Q: What does HSE06 hybrid DFT give for a Si vacancy close to the SiO2/strained Si0.75Ge0.25(110) interface (in-plane lattice constant of Si) (d_int = 8.5 Å in Si0.75Ge0.25 (interface #2), 1NN shell: 1 Ge, 3 Si) (remark: one site in one model; this method missed its lab check)?
A: The isotropic 29Si hyperfine splitting constant of the atom bearing the most spin density, in the -1 charge state is -414.5 MHz.

Task: estimate the HSE06 hybrid DFT result for Si on C's site near the interface of nitrided SiO2 on the polar faces of 4H-SiC (3.1 Å into the 4H-SiC from interface 2, the C face, (000-1), of 4H-SiC against nitrided SiO2, at a site bonded to 4 Si) (remark: one site in one model; this method missed its lab check).
Answer: isotropic 29Si hyperfine splitting constant of the atom bearing the most spin density, in the -1 charge state -203.8 MHz